First-principles data

monoclinic TlCa2I5 (thallium calcium iodide) (space group Cc, monoclinic) was studied in PBE, where its net spin moment equals 0.00 μB/atom.
Within r2SCAN, NaCrMo3N5 (space group R3m) is found to have a net spin moment of 0.00 μB/atom.
trigonal palladium metaarsenate (PdAs2O6) (space group P-31m, trigonal) was studied in HSE06, where its net spin moment equals 0.00 μB/atom.
Within PBE, orthorhombic dicalcium plumbide (Ca2Pb) (space group Pnma, orthorhombic) is found to have a net spin moment of 0.00 μB/atom.
CuMn2O4 (space group Imma) was studied in r2SCAN, where its net spin moment equals 0.43 μB/atom.
Within r2SCAN+U, NiSc7Cl12 (space group R-3) (remark: the magnetic order is undecided) is found to have a net spin moment of 0.05 μB/atom.
Within HSE06, orthorhombic silver aluminium sulfide (AgAlS2) (space group Cmmm, orthorhombic) is found to have a net spin moment of 0.00 μB/atom.
rhombohedral HgCs6P2Te (space group R-3m, rhombohedral) was studied in PBE, where its net spin moment equals 0.00 μB/atom.